We ran r²SCAN+rVV10 on the m-WO₃(001)-supported Ru_3 cluster (bare support) (minimum-energy surface-parallel geometry) and found that its closest Ru···Ru contact within the cluster is 2.27 Å, its nearest-neighbor distance to a surface O atom is 1.97 Å, its cluster charge by Bader (QTAIM) partitioning is 1.56 e, its Hirshfeld-partitioned net spin moment on the supported cluster is 5.6 μ_B and its cluster/support interaction energy with the isolated cluster kept at its adsorbed geometry (positive for attraction) is 5.57 eV.

When the Ru_4 cluster on α-cristobalite SiO₂(101) (2.4 OSiMe3/nm², 2.4 OH/nm²) (minimum-energy surface-parallel geometry) is calculated with r²SCAN+rVV10 (remark: may include a change of the surface itself; an atom lies within the surface; the flat form isn't level), the closest Ru···Ru contact within the cluster is 2.22 Å, the nearest-neighbor distance to a surface H atom is 2.06 Å, the cluster charge by Bader (QTAIM) partitioning is 0.19 e, the Hirshfeld-partitioned net spin moment on the supported cluster is 0.0 μ_B and the cluster/support interaction energy with the isolated cluster kept at its adsorbed geometry (positive for attraction) is 2.23 eV.